* Ta$_{2}$V$_{4}$W$_{3}$ [P-3m1]: DFT (r2SCAN) ΔE$_{f}$ -0.04 eV per atom
* Se$_{3}$TaTeW [P3m1]: r²SCAN+rVV10 average DOS within approximately ±0.2 eV of the Fermi level 0.492 states/eV per atom